Simulation summary

ωB97M-V/SMD//B3LYP-D4 predicts that the first transition state for Si–O bond cleavage in Si(OH)₃-OSi(OH)₃ (SiO₂ cluster model) by HF in water (1 further explicit water, etchant at 1 mol/L, associative path; at this point: Si-F forms and H transfer) has a Wiberg index of the scissile Si–O bond to the leaving group of 0.65, an IAO partial charge of the central Si of 1.91 e, an intrinsic atomic orbital (IAO) charge of the departing oxygen of -1.03 e and a WBI of the forming Si–F bond of 0.26.
ωB97M-V/SMD//B3LYP-D4 predicts that the first transition state (TS1) for H₂PO₄⁻ attack on Si(OSiH₃)(OH)₂-OH (a cluster representing SiO₂) leading to Si–O bond rupture in water (3 further explicit waters, etchant at 1 mol/L, associative path; at this point: Si-O forms) has a Wiberg index of the scissile Si–O bond to the leaving group of 0.66, an IAO partial charge of the central Si of 1.89 e, an intrinsic atomic orbital (IAO) charge of the departing oxygen of -0.94 e and a WBI of the forming Si–O bond of 0.23.